* B1 hafnium carbide, +3% (111) biaxial strain: HISS+SOC (remark: without LO-TO splitting) maximum zone-center phonon frequency (no LO-TO splitting) 378 1/cm
* B3N2Sb in P-4m2: DFT-PBEsol E_f -0.12 eV per atom
* ordered Hf1.5Zr0.5S in P-3m1: DFT-r2SCAN average volume per atom 19.6 Å3/atom
* CoAsS in Pmn21: CHGNet 0.3.0 (machine-learned potential) (remark: without LO-TO splitting) maximum zone-center phonon frequency (no LO-TO splitting) 254 1/cm
* LaAgZnIn in F-43m: DFT-r2SCAN calculated band gap E_g 0.00 eV
* α-beryllium oxide, +0.75% (11-20) biaxial strain: SCAN strain energy 0.963 meV atom⁻¹, average in-plane stress (tensile positive) 3.893 GPa
* BiGa2SbSe4Te2 in Cm: rVV10 DOS within ~0.2 eV of E_F 0.093 states/eV per atom
* Rh3Ge2 in P-3m1: DFT-PBEsol lowest optical phonon frequency at Γ (imaginary shown as negative) 132.0 1/cm, basal-plane resistivity due to electron-phonon scattering at 300 K 6.084 μΩ cm, c-axis resistivity due to electron-phonon scattering at 300 K 7.262 μΩ cm, electron-phonon mass enhancement parameter λ 0.135, electron mean free path at 300 K 23.40 nm
* Hf2N2S in I4/mmm: DFT-r2SCAN (remark: doubtful) electron effective mass 0.35 mₑ
* ordered Zn0.75Cd0.25As2 in P-3m1: r²SCAN+rVV10 (remark: doubtful) DOS within ~0.4 eV of E_F 0.386 states/eV per atom
* HfSe3 in P21/m, -1.5% biaxial strain in the (001) plane, other dimensions held: HSE06+D3(BJ) (remark: doubtful: the result may have an error that comes from the set-up or the analysis) calculated smallest valence-to-conduction band gap at the same k-point 0.736 eV, average in-plane stress (tensile positive) -2.258 GPa
* Sn2As2Te5 in P-3m1, -2% (0001) biaxial strain: rVV10 calculated smallest valence-to-conduction band gap at the same k-point 0.256 eV
* AlGaAsSb in R3m: DFT-PBEsol bulk elastic modulus 59 GPa
* ordered Sc0.5Al0.5N in C2/m: MS1 E_f -1.55 eV per atom
* AgYSeS in P3m1, (3+3) SL: DFT-r2SCAN ρ 5.154 g/cc, average nearest-neighbor distance ⟨d_NN⟩ 2.634 Å, a-axis lattice constant 4.104 Å, lattice parameter c 20.40 Å, average bond length from S to its 4 closest atoms 2.677 Å, average bond length from Se to its 4 closest atoms 2.757 Å
* FeMnSi8 in Cmmm: LDA+SOC DOS within ~0.4 eV of E_F 0.483 states/eV per atom, largest atomic spin magnetic moment 0.238 μB, magnitude of the largest atomic orbital magnetic moment 0.009 μB